Computed values

SiC (silicon carbide) (F4̄3m), F_i at the 90° Si-core Shockley partial, Burgers vector 1/6⟨112⟩, line along ⟨110⟩, glide plane (111), core structure: glide set, with the double-period reconstruction, one defect per 12.3 Å of line
functional: r²SCAN
nearest-neighbor distance of F in bulk, q = +1: 1.52 Å
Löwdin atomic charge on F in the bulk (q = +1): -0.26 e

GaAs (gallium arsenide) (F4̄3m), F_i at the 90° Ga-core Shockley partial, Burgers vector 1/6⟨112⟩, line along ⟨110⟩, glide plane (111), core structure: glide set, with the double-period reconstruction, one defect per 16.0 Å of line
functional: r²SCAN
distance between F and its closest neighboring atom at the core, charge +1: 1.88 Å
net atomic charge of F at the dislocation core from Löwdin population analysis, charge state +1: -0.45 e
distance r from the core center, most stable site, charge state +1: 1.7 Å
excess Voronoi volume of its most stable site in the clean dislocation core, for charge state +1: 0.7 %